Calculated properties

We ran DFT-r2SCAN on SrZnPu$_2$N$_4$ [Cmcm] and found that its average net Bader charge per Sr atom is 1.50 e, its average net Bader charge per Zn atom is 0.92 e, its average net Bader charge per Pu atom is 2.00 e and its average net Bader charge per N atom is -1.60 e.
When PaPuBr$_6$ [C2/m] is calculated with r2SCAN+rVV10, the average net Bader charge per Pa atom is 2.23 e, the average net Bader charge per Pu atom is 1.72 e and the average net Bader charge per Br atom is -0.66 e.
We ran DFT-r2SCAN on YZr2Cu [P4mm] and found that its average net Bader charge per Zr atom is 0.15 e.
We ran DFT-r2SCAN on La$_3$Au$_2$ [C2/m] and found that its average net Bader charge per La atom is 1.10 e and its average net Bader charge per Au atom is -1.66 e.
When CaPtAl$_6$ [P4/mmm] is calculated with DFT-r2SCAN, the average net Bader charge per Pt atom is -4.30 e.
We ran DFT-r2SCAN on La3YMg [C2/m] and found that its average net Bader charge per Y atom is 0.28 e.
We ran DFT-r2SCAN on dimanganese nitride [Cmcm] and found that its average net Bader charge per Mn atom is 0.75 e and its average net Bader charge per N atom is -1.50 e.
We ran DFT-r2SCAN on Li$_2$CdUSe$_4$ [P2/m] and found that its average net Bader charge per Li atom is 0.91 e, its average net Bader charge per Cd atom is 0.90 e, its average net Bader charge per U atom is 1.99 e and its average net Bader charge per Se atom is -1.17 e.
When C$_{12}$H$_{20}$CoN$_{10}$O$_6$ [P-1] is calculated with r2SCAN+rVV10, the average net Bader charge per Co atom is 1.45 e, the average net Bader charge per C atom is 0.35 e, the average net Bader charge per O atom is -1.28 e, the average net Bader charge per N atom is -0.63 e and the average net Bader charge per H atom is 0.42 e.
We ran r2SCAN+U on Bi$_2$MnTeO$_8$ [C2/m] and found that its average net Bader charge per Bi atom is 2.17 e, its average net Bader charge per Mn atom is 1.82 e, its average net Bader charge per Te atom is 3.40 e and its average net Bader charge per O atom is -1.20 e.
When Ta$_2$Ru$_3$Sn [Pmmm] is calculated with DFT-r2SCAN, the average net Bader charge per Ta atom is 1.28 e, the average net Bader charge per Ru atom is -1.01 e and the average net Bader charge per Sn atom is 0.46 e.
We ran DFT-r2SCAN on FeAl$_2$Si$_2$ [C2/m] and found that its average net Bader charge per Fe atom is -2.27 e, its average net Bader charge per Al atom is 1.85 e and its average net Bader charge per Si atom is -0.71 e.